DFT results

Crystal	Space group	Functional	Result
YCo6Sn6	P6/mmm	r2SCAN meta-GGA	mean Bader charge on yttrium atoms 1.55 e; mean Bader charge on cobalt atoms -0.20 e; mean Bader charge on tin atoms -0.06 e
Co2NiSb6	P-31m	r2SCAN meta-GGA	number of electrons in occupied 5p states per Sb atom 3.3; antimony 5p band centre (filled states only, Fermi level at zero) -3.15 eV
In2Au3Sb	Cmcm	r2SCAN meta-GGA	unscreened Drude plasma frequency ħω_p 5.46 eV; lowest principal unscreened plasma frequency 5.30 eV; position of the lowest plasmon resonance 9.95 eV; plasmonic quality factor −ε1/ε2 at 633 nm 1.0; opaque-surface solar absorptance α_sol 23 %; T_vis of a 10 nm film 20 %
HfTi2	P6/mmm	r2SCAN meta-GGA	E_f -0.02 eV atom⁻¹
TiPtBa2O6	Fm-3m	r2SCAN meta-GGA	shear modulus G 98.9 GPa; elastic modulus (E) 251 GPa; negative ratio of transverse to axial strain 0.27; density 7.91 g cm⁻³; K 180 GPa; elastic anisotropy index Aᵁ 0.00
V2Nb4Si5	Ibam	r2SCAN meta-GGA	single-crystal elastic constant C11 384 GPa; single-crystal elastic constant C12 137 GPa; single-crystal elastic constant C13 104 GPa; single-crystal elastic constant C22 416 GPa; single-crystal elastic constant C23 85.4 GPa; single-crystal elastic constant C33 386 GPa
SnPTe3	Pc	r²SCAN+rVV10	energy separation between the two highest valence bands 0.04 eV
SnPd8Fe2	C2/m	r2SCAN meta-GGA	worst-axis ρ0λ 17.5 ×10⁻¹⁶ Ω m²; spin polarization of the current 49 %
calcium oxalate (CaC2O4)	Pmna	r2SCAN meta-GGA	number of electrons in occupied 2p states per C atom 1.8; centroid of the occupied C 2p PDOS (E_VBM = 0) -6.27 eV; number of electrons in occupied 2p states per O atom 4.8; centroid of the occupied O 2p PDOS (E_VBM = 0) -3.26 eV
beta-beryllium chloride	-	r2SCAN meta-GGA	incompressibility 10 GPa
HgRb2TeS	P21/m	r²SCAN+rVV10	number of electrons in occupied 4p states per Rb atom 6.0; centroid of the occupied Rb 4p PDOS (E_VBM = 0) -10.73 eV; number of electrons in occupied 5d states per Hg atom 9.9; centroid of the occupied Hg 5d PDOS (E_VBM = 0) -6.76 eV; number of electrons in occupied 5s states per Te atom 1.9; centroid of the occupied Te 5s PDOS (E_VBM = 0) -10.51 eV
Ca2Zn2Ga3	C2/m	r2SCAN meta-GGA	size of the Zn NMR quadrupolar coupling CQ 8.90 MHz; highest NQR transition frequency for Zn 2.38 MHz
barium orthothiophosphate (Ba3P2S8)	P-3m1	HSE06 hybrid DFT	calculated VBM–CBM gap 2.99 eV
C14H13N2O6V	P-1	r²SCAN+rVV10	number of electrons in occupied 2p states per N atom 3.3; centroid of the occupied N 2p PDOS (E_VBM = 0) -4.77 eV; number of electrons in occupied 1s states per H atom 0.7; centroid of the occupied H 1s PDOS (E_VBM = 0) -5.98 eV; number of electrons in occupied 3d states per V atom 3.0; centroid of the occupied V 3d PDOS (E_VBM = 0) -4.56 eV
Bi4RhNiBa2	Amm2	r²SCAN+rVV10	CIE L* 74; CIE a* 1; color parameter b* 6; CIELAB chroma C* 6
HfIr3	Pm-3m	r2SCAN meta-GGA	number of electrons in occupied 5d states per Hf atom 3.1; hafnium 5d band centre (filled states only, Fermi level at zero) -3.28 eV; number of electrons in occupied 5d states per Ir atom 7.9; iridium 5d band centre (filled states only, Fermi level at zero) -3.03 eV